{"formula": "C18H34MgN4O14", "sg": "P-1", "xc": "r2SCAN+rVV10", "formation energy per atom [eV per atom]": -0.66}
{"formula": "tetragonal Pd2Cu5Au", "sg": "#139", "xc": "r2SCAN", "mean imaginary part of the interband dielectric function from 800 to 2500 nm": 18}
{"formula": "orthorhombic NiRh2Se2", "sg": "#72", "xc": "r2SCAN", "mean Bader effective charge QB of Ni [e]": 0.23, "mean Bader effective charge QB of Rh [e]": 0.10, "mean Bader effective charge QB of Se [e]": -0.22}
{"formula": "monoclinic Nb2S", "sg": "#12", "xc": "r2SCAN", "remark": "metallic, and in good metals electrons carry most of the heat", "K/G": 2.27, "longitudinal speed of sound [km/s]": 5.69, "transverse acoustic velocity [km/s]": 3.00, "average elastic wave velocity vm [km/s]": 3.35, "Debye temperature (ΘD) [K]": 384, "lower limit of lattice thermal conductivity [W/(m·K)]": 0.96}
{"formula": "monoclinic Cd5ZnO6", "sg": "#12", "xc": "r2SCAN", "K/G": 2.79, "longitudinal speed of sound [km/s]": 5.30, "transverse acoustic velocity [km/s]": 2.61, "average elastic wave velocity vm [km/s]": 2.93, "Debye temperature (ΘD) [K]": 376, "lower limit of lattice thermal conductivity [W/(m·K)]": 1.1}
{"formula": "rhombohedral Zr2V3Mn", "sg": "#166", "xc": "r2SCAN", "small-sphere absorption in water over the 400–700 nm range [μm²/μm³]": 13, "small-sphere absorption in water over the 700–1350 nm range [μm²/μm³]": 3.4}
{"formula": "monoclinic Tc2Br3F3", "sg": "#13", "xc": "r2SCAN+rVV10 shifted to the HSE06 gap", "refractive index in the long-wavelength limit": 2.25, "electronic dielectric constant": 5.05, "real refractive index (589 nm)": 2.46, "Δn(λ → ∞)": 0.267, "double refraction for 589 nm light": 0.365, "threshold energy for direct absorption of 1 per micrometer [eV]": 2.54}
{"formula": "C4H4N2O10V4Zn", "sg": "Cmcm", "xc": "r2SCAN+rVV10", "valence-band effective DOS at 300 K [per cm³]": 3.7e+20, "ΔE to next VB (same spin) [eV]": 0.00, "magnitude of the VBM offset between spin channels [eV]": 2.01}
{"formula": "YCoO3", "sg": "Pnma", "xc": "r2SCAN+U", "ΔE(VB1–VB2) [eV]": 0.00}
{"formula": "hexagonal LaNiIr", "sg": "#187", "xc": "r2SCAN", "principal EFG component Vzz at the La site [×10²¹ V/m²]": -9.86, "asymmetry parameter η of the La EFG tensor": 0.00, "La quadrupolar coupling magnitude [MHz]": 49.1, "highest NQR transition frequency for La [MHz]": 10.5, "principal EFG component Vzz at the Ni site [×10²¹ V/m²]": -5.31, "asymmetry parameter η of the Ni EFG tensor": 0.00}
{"formula": "TaMoB2", "sg": "Amm2", "xc": "r2SCAN", "⟨V_Bader⟩(Ta) [Å^3]": 12.1, "⟨V_Bader⟩(Mo) [Å^3]": 13.3, "⟨V_Bader⟩(B) [Å^3]": 8.8}
{"formula": "rhombohedral Ca2Pd6Ge", "sg": "#166", "xc": "r2SCAN", "⟨V_Bader⟩(Ca) [Å^3]": 12.9, "⟨V_Bader⟩(Pd) [Å^3]": 20.2, "⟨V_Bader⟩(Ge) [Å^3]": 14.5}
{"formula": "monoclinic CoIr", "sg": "#8", "xc": "r2SCAN", "DOS at EF [per eV per atom]": 0.89}
{"formula": "trigonal thallium nitrite (TlNO2)", "sg": "#152", "xc": "r2SCAN", "energy above the convex hull [meV/atom]": 143, "cohesion energy [eV per atom]": 3.57, "ρ [g/cm³]": 6.34, "DFT+SOC formation energy [eV per atom]": -0.388, "expt.": "TlNO2 (Pm-3m): density 5.7 g/cm³ (298 K); TlNO2 (cubic, Pm-3m): formation enthalpy -142 kJ/mol (298 K)"}
{"formula": "monoclinic Tl4BiF7", "sg": "#12", "xc": "r2SCAN+rVV10", "⟨V_Bader⟩(Tl) [Å^3]": 28.8, "⟨V_Bader⟩(Bi) [Å^3]": 17.1, "⟨V_Bader⟩(F) [Å^3]": 16.0}
{"formula": "rhombohedral Na3SnCl6", "sg": "#146", "xc": "r2SCAN+rVV10", "mean atomic spin moment of tin including its induced spin density [μ_B]": 1}
{"formula": "orthorhombic KCu2H3", "sg": "#63", "xc": "r2SCAN", "occupation n_3p per K atom": 6.0, "K 3p-band center vs. VBM (occupied states) [eV]": -14.29, "occupation n_3d per Cu atom": 9.8, "Cu 3d-band center vs. VBM (occupied states) [eV]": -2.28, "occupation n_1s per H atom": 1.4, "H 1s-band center vs. VBM (occupied states) [eV]": -4.53}
{"formula": "rhombohedral TlYbSe2", "sg": "#166", "xc": "r2SCAN+rVV10", "K0 [GPa]": 44}
{"formula": "orthorhombic HfGe", "sg": "#62", "xc": "r2SCAN", "principal EFG component Vzz at the Hf site [×10²¹ V/m²]": -4.33, "asymmetry parameter η of the Hf EFG tensor": 0.09, "Hf quadrupolar coupling magnitude [MHz]": 353, "highest NQR transition frequency for Hf [MHz]": 75.6, "principal EFG component Vzz at the Ge site [×10²¹ V/m²]": -6.41, "asymmetry parameter η of the Ge EFG tensor": 0.85}
{"formula": "Ba3Rh2Zn4", "sg": "C2/m", "xc": "r2SCAN", "bandwidth of hyperbolic dispersion [eV]": 0.00, "mean imaginary part of the interband dielectric function from 800 to 2500 nm": 26}
{"formula": "tetragonal Sr2AgGa3Al4", "sg": "#115", "xc": "r2SCAN", "C11 [GPa]": 101, "C12 [GPa]": 39.0, "C13 [GPa]": 39.9, "C33 [GPa]": 118, "C44 [GPa]": 41.6, "C66 [GPa]": 37.9}
{"formula": "Sr7Ca", "sg": "P-6m2", "xc": "r2SCAN", "plasma frequency ωp [eV]": 1.21, "root-mean-square Fermi velocity [×10⁵ m/s]": 2.74, "ρ0 × λ [×10⁻¹⁶ Ω m²]": 105, "minimum plasma energy ħω_p [eV]": 0.95, "largest intraband plasma frequency [eV]": 1.61, "ρλ product along the best axis [×10⁻¹⁶ Ω m²]": 60.6}
{"formula": "monoclinic CeY2PuP4", "sg": "#10", "xc": "HSE06", "calculated E_gap [eV]": 0.00}
{"formula": "orthorhombic NiPt3Al2", "sg": "#65", "xc": "r2SCAN", "imaginary part of the interband dielectric function at 3 eV": 12, "imaginary part of the interband dielectric function at 5 eV": 6.9}
{"formula": "monoclinic Y2NiPd", "sg": "#11", "xc": "r2SCAN", "real part ε1 of the complex permittivity for 633 nm light": -4.4, "ε″(633 nm)": 18}
{"formula": "trigonal PaTiI6", "sg": "#162", "xc": "r2SCAN+U+rVV10", "electron density-of-states effective mass [m_0]": 6.7, "CB effective density of states at 300 K [per cm³]": 4.4e+20, "energy separation to the next conduction band of the same spin [eV]": 0.04, "effective mass of holes [m_0]": 9.4, "valence-band density-of-states effective mass [m_0]": 10, "valence-band effective DOS at 300 K [per cm³]": 7.9e+20}
{"formula": "trigonal Ta2WTe2Se4", "sg": "#156", "xc": "r2SCAN+rVV10", "shortest Ta–Se bond length [Å]": 2.60, "shortest W–Te bond length [Å]": 2.71}
{"formula": "orthorhombic Y2Fe2Ir3B4", "sg": "#69", "xc": "r2SCAN", "principal EFG component Vzz at the Y site [×10²¹ V/m²]": 7.30, "asymmetry parameter η of the Y EFG tensor": 0.77, "principal EFG component Vzz at the Fe site [×10²¹ V/m²]": -8.05, "asymmetry parameter η of the Fe EFG tensor": 0.29, "principal EFG component Vzz at the B site [×10²¹ V/m²]": 1.05, "asymmetry parameter η of the B EFG tensor": 0.75}
{"formula": "Y3CuGa3Sn2", "sg": "P-62m", "xc": "r2SCAN", "G-modulus [GPa]": 38.4, "Young modulus [GPa]": 98.1, "transverse contraction ratio": 0.28, "ρ [g/cm³]": 6.56, "bulk modulus (K) [GPa]": 73.1, "AU": 0.48}
{"formula": "trigonal CsMgScI6", "sg": "#149", "xc": "r2SCAN+rVV10", "energy above the convex hull [meV/atom]": 59, "cohesion energy [eV per atom]": 3.13, "ρ [g/cm³]": 3.88, "DFT+SOC formation energy [eV per atom]": -1.392}
{"formula": "tetragonal SmAgAs2", "sg": "#129", "xc": "r2SCAN", "occupation n_5d per Sm atom": 2.2, "occupation n_4d per Ag atom": 9.8, "occupied Ag 4d band center relative to the Fermi level [eV]": -4.67, "occupation n_4s per As atom": 1.6, "occupied As 4s band center relative to the Fermi level [eV]": -10.62, "occupation n_4p per As atom": 3.7}
{"formula": "Sr2ScTeO6", "sg": "R-3", "xc": "r2SCAN", "shortest Te–O bond length [Å]": 2.04, "shortest Sc–O bond length [Å]": 2.09, "shortest Sr–O bond length [Å]": 2.54}